Simulation summary

PET-OMat-S (machine-learned potential) predicts that HfTi2Cr2N5 (R3m) (+2.4% biaxial (0001) strain at constant perpendicular cell length) has an energy relative to the unstrained structure of 18.52 meV/atom and a mean biaxial stress (tension positive) of 11.98 GPa.
SOGGA gives InB6As7 (R3) an electron effective mass m* of 0.32 m0.